Computed values

formula & system & method & remark & result \\
\hline
Si vacancy with added H near the interface of HfO2/SiO2 on Si(001) & 3.0 Å below the upper SiO2/Si(001) interface (interface 1), in the Si & HISS & one site in one model; one charge is only metastable; the same calculation in HSE06 missed its lab check & -1/-2 CTL with respect to the VBM of Si 1.66 eV \\
added Cl atom at a regular Si-Si bond near the Si4O5N2/Si(001) interface & d_int = 1.0 Å (in Si, from interface #1) & hybrid DFT (HSE06) & one site in one model; a metastable level; the passivant doesn't stay bonded at the defect; the defect moves or rebonds away from this site; its rebonding leaves an atom further out short of a bond; this method missed its lab check & 0/-1 CTL with respect to the VBM of Si 0.22 eV \\
an O vacancy with added F near the interface of SiO2 on Si(001) (model 3) & 0.4 Å into the amorphous SiO2 from interface 1 & hybrid DFT (HSE06) & one site in one model; the passivant doesn't stay bonded at the defect; its rebonding leaves an atom further out short of a bond; its depth differs with its charge; this method missed its lab check & +1/0 CTL with respect to the VBM of Si 0.45 eV; 0/-1 CTL with respect to the VBM of Si 1.09 eV \\
N vacancy close to the Si(001)/Si3N4 interface & 2.1 Å from interface 1 on the amorphous Si3N4 side & HISS & one site in one model; one charge is only metastable; the defect moves or rebonds away from this site; the same calculation in HSE06 missed its lab check & +1/0 CTL with respect to the VBM of Si 2.21 eV; +1/-1 CTL with respect to the VBM of Si 1.95 eV \\